First-principles data

When the reaction Mo(C6H6)2 → C12H11Mo* + H* (by C-H scission) at a full inhibitor layer of butanethiol (bound by BuSH → C4H9S* + ½ H2; 5.9 per nm²) on bare Mo(110) slab (1.54 nm² supercell, gas pressure 10 Pa) is calculated with transition-state theory on r2SCAN+rVV10 (remark: not checked against measurements; from a constrained structure, not a true saddle; the inhibitors move aside, over an unknown barrier; with estimated vibrations), the Arrhenius activation energy of the reaction from the adsorbed state (250 °C) is 6.43 eV, the log10 of the prefactor of the reaction from the adsorbed state in s⁻¹ (250 °C) is 11.8 and the log10 of the rate constant of the reaction from the adsorbed state in s⁻¹ (250 °C) is -50.2.
We ran r2SCAN + a Boltzmann size-effect model on IrLi (P-6m2) ((11-20) single crystal, transport along [0001], fully diffuse surface scattering (p = 0)) (remark: not checked against measurements; its bulk resistivity comes from a calculation that missed its lab check) and found that its square-wire resistivity at 295 K (5 nm wide) is 5040 μΩ cm, its square-wire resistivity at 295 K (10 nm wide) is 3040 μΩ cm and its square-wire resistivity at 295 K (20 nm wide) is 2070 μΩ cm.
When the gas-phase dissociative electron attachment e⁻ + SiH3(OiPr) → SiH2(OiPr)⁻ + H is calculated with r2SCAN-D4//ωB97X-D3(BJ) (remark: not checked against measurements), the thermochemical threshold energy at 0 K is 2.56 eV.
We ran DFT (r2SCAN) on Al (aluminum) (Fm-3m) (shear plane (111), shear direction [11-2], constant isotropic confining pressure 4 GPa, all other stresses relaxed, stress and strain zeroed after pressurization) (remark: not checked against measurements; in r2SCAN an instability sets in before the peak) and found that its ideal shear strength (first peak of the true stress) is 4.70 GPa and its engineering shear strain at the peak stress is 17.5 %.
When gaseous W(NtBu)2(NMe2)2⁻ (doublet, anion of: bis(tert-butylimido)bis(dimethylamido)tungsten (BTBMW)) is calculated with ωB97X-D3(BJ), the Hirshfeld charge on the W atom is 0.56 e, the Hirshfeld charge on each tert-butylimido ligand is -0.45 e, the Hirshfeld charge on each dimethylamido ligand is -0.33 e, the Hirshfeld spin population on the W atom is 0.77, the Hirshfeld spin population on each tert-butylimido ligand is 0.02 and the Hirshfeld spin population on each dimethylamido ligand is 0.10.
When a single gas-phase pair of neutral Cu and Tc atoms (most stable electronic state found, E = 0 for the dissociated atoms) is calculated with scalar-relativistic ωB97M-V (remark: not checked against measurements), the interaction energy (2.2 Å apart) is -1.263 eV.
We ran rev-vdW-DF2//r2SCAN+rVV10 on the reaction O-H* + HfCp2Me2 → O-Hf(C5H5)Me2* + CpH (HfCp2Me2 = bis(cyclopentadienyl)dimethylhafnium) on non-crystalline TiO2 with 4.1 surface OH groups per square nanometer (simulation cell cross-section 1.46 nm²) (remark: not checked against measurements; one patch of a glass that a learned potential made) and found that its reaction energy (from the separated reactants to the adsorbed products) is -1.16 eV, its reaction energy (from the separated reactants to the separated products) is -0.58 eV, its reaction energy (from the separated reactants to the separated products, with the surface annealed) is -0.68 eV and its desorption energy of the gaseous product is 0.58 eV.
When the aqueous cleavage of the Si-O bond of Si(OH)F2-OSiH3 (a cluster model of SiO2) by water (helped by NH4⁺) (microsolvated by 3 extra waters, 1 mol/L etchant, associative route) is calculated with ωB97M-V/C-PCM//B3LYP-D4 (remark: this method missed its lab check), the Gibbs energy of the reactant complex relative to the separated reactants (25 °C) is 25.0 kJ/mol, the Gibbs energy of the first transition state relative to the separated reactants (Si-O forms, 25 °C) is 45.2 kJ/mol, the Gibbs energy of the first intermediate relative to the separated reactants (adduct, 25 °C) is 34.0 kJ/mol, the Gibbs energy of the second intermediate relative to the separated reactants (adduct, 25 °C) is 53.9 kJ/mol, the Gibbs energy of the third intermediate relative to the separated reactants (adduct, 25 °C) is 57.8 kJ/mol and the Gibbs energy of the product complex relative to the separated reactants (25 °C) is 33.1 kJ/mol.
We ran DFT-PBEsol on Ni2B (dinickel boride) (I4/mcm) (remark: not checked against measurements) and found that its product ρλ of resistivity and mean free path (constant mean free path, along a) is 9.18 ×10⁻¹⁶ Ω m², its product ρλ of resistivity and mean free path (constant mean free path, along c) is 5.84 ×10⁻¹⁶ Ω m² and its product ρλ of resistivity and mean free path (constant mean free path, averaged over directions) is 7.71 ×10⁻¹⁶ Ω m².
When an In atom (bonded to 5 O; 3.26 Å from the defect) at an O vacancy holding two H (charge 0; as two H on metals; the missing O was bonded to 3 In and 1 Ga; nearest metals Ga at 1.8 Å, In at 2.3 Å, In at 2.7 Å, In at 2.7 Å and In at 3.4 Å) in amorphous In-Ga-Zn oxide (In:Ga:Zn = 3:1:1) is calculated with HSE06 on r2SCAN geometries (remark: such values missed their lab check, which had only other elements; a learned potential made the glass), the quadrupole coupling C_Q of ¹¹⁵In is 161 MHz.
We ran DFT (r2SCAN) on the aluminum vacancy on the Al/Sc-terminated (100) surface of Cu3Au-type Al3Sc (most stable termination, unreconstructed) (remark: not checked against measurements; uses lower magnetic states in which it wasn't relaxed) and found that its effective formation energy (against the bulk, stoichiometric crystal at 300 °C) is 1.12 eV.
When one extra Na atom in amorphous SiC:H containing 42% H (q = +1, mean over supercells) is calculated with RPA on r2SCAN's orbitals (remark: not checked against measurements; the glass is a bond-switching model; from 1 of 3 cells), the change from r2SCAN in the barrier to migrate 10 Å from its lowest site is 0.01 eV.
We ran PBEsol ΔSCF on r2SCAN+rVV10 geometries on a surface Si atom (bonded to H and 3 Si, and to Mo of the adsorbate; level with the adsorbate-free surface's top heavy atom) beside reacted MoO2Cl2 (split into Cl2MoO (on H and Si) and O (on Si)) on H-terminated Si(111) (one H per top-layer Si atom) (0.87 nm⁻² coverage) (remark: its lab check passed, but had no case like this; other products may be lower) and found that its core-level Si 2p3/2 binding energy (from the vacuum level of the adsorbate-free surface, calibrated to one measured line) is 104.19 eV and its core-level Si 2p3/2 binding-energy shift (relative to the substrate's own line) is 0.07 eV.
We ran hybrid DFT (HSE06) on Ru on the Zr site in m-zirconium dioxide (net spin moment: 0 μB for charge -2, 1 μB for charge -3) (remark: one charge is never the lowest (negative U)) and found that its transition level above valence band (-2/-3) is 4.93 eV and its transition level below conduction band (-2/-3) is 0.36 eV.
When the dissociation of adsorbed O2 into 2 O adatoms on Ru(0001) at an acetylacetonate coverage of 1.9 nm⁻² (1.59 nm² cell, acac: acetylacetonate) is calculated with harmonic transition-state theory on rev-vdW-DF2 (remark: this method missed its lab check on clean surfaces' barriers; any barrier to entering the layer is left out; no saddle, as the path falls straight to the products), the log10 of the reaction probability per collision from the gas (300 °C, if the layer doesn't block it) is 0.0.
We ran HSE06 ΔSCF on r2SCAN+rVV10 geometries on a C atom (bonded to 2 O and C, and to N of the surface) of intact adsorbed acetic acid on bare AlN(10-10) (coverage 1.08 per nm²) (remark: its lab check passed, but had no case like this; at best metastable, as a reacted form is lower) and found that its core-level C 1s binding energy (from the vacuum level of the adsorbate-free surface, calibrated to one measured line) is 292.72 eV.
When oxygen vacancies in α-aluminum oxide (1×10²⁰ cm⁻³ of defects in the +2 charge state, neglecting phonon-carrier scattering) is calculated with r2SCAN + T-matrix and Boltzmann transport (remark: this method missed its lab check on dopants that give free carriers; the defect's scattering is probably a little low; a lower structure may have been missed; this charge state may not be the stable one), the mean phonon-defect scattering rate (2 THz) is 0.99 ns⁻¹, the mean phonon-defect scattering rate (3 THz) is 5.3 ns⁻¹, the mean phonon-defect scattering rate (4 THz) is 17 ns⁻¹, the mean phonon-defect scattering rate (6 THz) is 81 ns⁻¹, the mean phonon-defect scattering rate (8 THz) is 120 ns⁻¹ and the mean phonon-defect scattering rate (12 THz) is 160 ns⁻¹.
We ran rev-vdW-DF2 on N2 on O-precovered Ir(111) (quarter monolayer, fcc hollows, 2×2 periodicity) (molecular adsorption, coverage 0.98 nm⁻²) and found that its shortest bond from adsorbate N to surface Ir is 1.94 Å.
We ran r2SCAN+rVV10 on w-ZnO:Be with Be at 8.33% of cation sites ((0001) film, biaxial strain ε = +1%, one quasi-random cation arrangement in a Zn44Be4O48 cell) (remark: not checked against measurements) and found that its longitudinal sound speed along c at open circuit is 6.51 km/s.
When ZB GaN containing 58.3% scandium (cation basis) (unstressed, disorder represented by a single Sc28Ga20N48 quasirandom cell) is calculated with r2SCAN+rVV10, the mean Bader charge of Ga is 1.60 e, the mean Bader charge of Sc is 1.87 e and the mean Bader charge of N is -1.76 e.
When gaseous SiH3(NHMe)⁺ (doublet, cation of: (methylamino)silane) is calculated with ωB97X-D3(BJ), the shortest Si-H distance (center to ligand) is 1.469 Å, the longest Si-H distance (center to ligand) is 1.476 Å, the Si-N distance is 1.844 Å, the smallest H-Si-H angle is 115 degrees, the largest H-Si-H angle is 117 degrees and the smallest H-Si-N angle is 102 degrees.
When the reaction RhCp(CO)2* → Rh(cyclo[CCHCHCHCH])(CO)2* + H* on Rh(111) is calculated with optB88-vdW//rev-vdW-DF2 (remark: this method puts whole depositions too far uphill; a ligand is bound by another atom than usual), the reaction energy (each species adsorbed separately) is -0.66 eV.
When the gas-phase dissociation InMe2(SiMe3) → InMe2 + SiMe3 is calculated with ωB97M-V//ωB97X-D3(BJ) (remark: not checked against measurements), the bond dissociation energy at 0 K is 2.71 eV.
When pivalic acid adsorbed on NH2/NH-terminated amorphous Si3N4 (4.3 NH2/nm², 4.3 NH/nm²) (simulation cell cross-section 1.16 nm²) is calculated with r2SCAN+rVV10 (remark: one patch of a glass that a learned potential made; the slab has a lower form), the change in the cell's dipole moment on adsorption (positive if its positive end points outward) is -0.13 e Å, the zero-point correction to the adsorption energy is 0.02 eV and the harmonic entropy of adsorption (250 °C, 1 bar) is -186 J/(mol K).